{"compound": "triclinic ZnWO4", "space_group": "P1", "method": "DFT-HSE06", "energy relative to the P2/c ordering [meV atom⁻¹]": 106.0}
{"compound": "monoclinic ordered Pd2Al1.5Ga1.5", "space_group": "Pm", "system": "ordered Pm structure with 50% unlike-atom pairs", "method": "PET-OMAD-S (machine-learned potential)", "energy relative to the P2/c ordering [meV atom⁻¹]": 3.807}
{"compound": "In4HgTe3", "space_group": "Cmmm", "method": "PET-OMat-S (machine-learned potential)", "energy relative to the P2/c ordering [meV atom⁻¹]": 1.621}
{"compound": "orthorhombic PtMoO4", "space_group": "P21212", "method": "DFT (LDA)", "remark": "doubtful: it includes the strain energy of another functional's geometry", "energy relative to the P2/c ordering [meV atom⁻¹]": 49.17}